## a-InGaZnO₄ model prepared by cooling at 3 K/ps, O atom (bonded to 1 In, 1 Ga and 1 Zn; 2.75 Å from the defect) at interstitial H (charge -1; as H on metal; nearest metals Zn at 1.7 Å, In at 1.8 Å, In at 2.8 Å, Ga at 3.3 Å and Zn at 3.5 Å)
r2SCAN meta-GGA results
remark: not checked against measurements; a learned potential made the glass; usually not the lowest form at this charge; without the cell's charged background, about 0.2 eV higher per unit of positive charge; with the core hole its sign may differ
initial-state O 1s binding-energy shift (relative to its element's mean in the defect-free film): -0.30 eV
initial-state O 1s binding-energy shift (relative to the same atom without the defect): -0.07 eV